{"compound": "Fe6Ga3AlV2", "space_group": "Immm", "method": "PBEsol", "density of states N(E) averaged over approximately EF ± 0.4 eV [states/eV per atom]": 0.888, "DOS spin polarization near EF [%]": -24.82, "modulus of rigidity (Hill average) [GPa]": 118.5, "polycrystalline Young's modulus (Hill) [GPa]": 303.1, "highest phonon frequency at q = 0 for the cell used in the calculation [cm^-1]": 369.1, "maximum local spin moment [Bohr magnetons]": 0.287}
{"compound": "LaTa2Ir2", "space_group": "Fmmm", "method": "PBEsol", "density of states N(E) averaged over approximately EF ± 0.4 eV [states/eV per atom]": 0.613}